| formula | system | theory | remark | result |
|---|---|---|---|---|
| pair of neutral V and Sb atoms in vacuum | lowest electronic state found, relative to the separated-atom limit | scalar-relativistic LDA | not checked against measurements | interaction energy at a separation of 0.25 Å 11811.5 eV; interaction energy at a separation of 0.3 Å 7594.9 eV; interaction energy at a separation of 0.35 Å 5117.7 eV; interaction energy at a separation of 0.4 Å 3583.3 eV; interaction energy at a separation of 0.45 Å 2597.0 eV; interaction energy at a separation of 0.5 Å 1922.9 eV |
| an isolated pair of neutral V and Bi atoms | lowest electronic state found, relative to the separate atoms | scalar-relativistic r2SCAN | not checked against measurements | interaction energy at a separation of 0.3 Å 10609.6 eV; interaction energy at a separation of 0.35 Å 7068.7 eV; interaction energy at a separation of 0.4 Å 4835.6 eV; interaction energy at a separation of 0.45 Å 3427.3 eV; interaction energy at a separation of 0.5 Å 2499.7 eV; interaction energy at a separation of 0.6 Å 1382.6 eV |